{"compound": "PtSSe", "system": "two-dimensional crystal", "method": "DFT-PBEsol", "remark": "doubtful", "valence band maximum below the vacuum level [eV]": 6.31}
{"compound": "MnPSe3", "space_group": "#12", "system": "two-dimensional crystal, 2L", "method": "r²SCAN+rVV10", "remark": "not the ground state", "valence band maximum below the vacuum level [eV]": 5.32}
{"compound": "Cd2AsCl", "space_group": "#160", "system": "(11-20) face, 8.8 Å thick film", "method": "PBE+D3(BJ)", "valence band maximum below the vacuum level [eV]": 5.18}
{"compound": "BiLiCl4", "space_group": "#12", "system": "two-dimensional crystal, 1-layer", "method": "DFT-HSE06", "valence band maximum below the vacuum level [eV]": 8.17}
{"compound": "WSSe", "space_group": "#160", "system": "two-dimensional crystal, 1-layer", "method": "r²SCAN+rVV10", "remark": "doubtful", "valence band maximum below the vacuum level [eV]": 5.96}
{"compound": "orthorhombic Cu2GeSe3", "space_group": "Imm2", "system": "(100) surface, 4.0 Å film", "method": "DFT-PBEsol", "valence band maximum below the vacuum level [eV]": 4.78}
{"compound": "In3AlN4", "space_group": "P3m1", "system": "(11-20) surface, 5.1 Å film", "method": "DFT-PBE", "valence band maximum below the vacuum level [eV]": 5.15}
{"compound": "m-HfO2", "system": "(010) face, 10.4 Å thick film", "method": "DFT-PBE", "valence band maximum below the vacuum level [eV]": 3.67}